Task: estimate the DFT (PBEsol) result for ordered ScTe₀.₅Se₀.₅ (P6̄m2).
Answer: Drude plasma frequency for light polarized along c 3.242 eV, product of resistivity and electron mean free path, averaged over directions 20.03 10⁻¹⁶ Ω m², (ρλ)_ab 22.89 10⁻¹⁶ Ω m², ρ_0 × λ (∥ c) 16.04 10⁻¹⁶ Ω m², E − E(P63/mmc) 77.07 meV atom⁻¹ and Voigt-Reuss-Hill Poisson ratio ν_VRH 0.262

Task: estimate the DFT (r2SCAN) result for YTiCu₂ (P4/mmm) (lattice fixed to that of YTiRu₂).
Answer: Drude plasma frequency for light polarized along c 3.302 eV, product of resistivity and electron mean free path, averaged over directions 11.79 10⁻¹⁶ Ω m², (ρλ)_ab 10.73 10⁻¹⁶ Ω m² and ρ_0 × λ (∥ c) 14.69 10⁻¹⁶ Ω m²

Task: estimate the DFT (PBEsol) result for La₂Ni₂SiP (P6̄m2) (remark: doubtful).
Answer: Drude plasma frequency for light polarized along c 0.789 eV

Task: estimate the DFT (r2SCAN) result for Hf₂Zr₂O (P3̄m1) (remark: doubtful).
Answer: Drude plasma frequency for light polarized along c 2.346 eV and ρ_0 × λ (∥ c) 30.91 10⁻¹⁶ Ω m²